Computed values

[HSE06] regular Si-Si bond with added NH near the interface of nitrided SiO2 on Si(001), 1.2 Å from interface 1 on the Si side (remark: one site in one model; shallow levels aren't counted; a lower structure may be missing): stable charge across the gap of Si = 0.00 e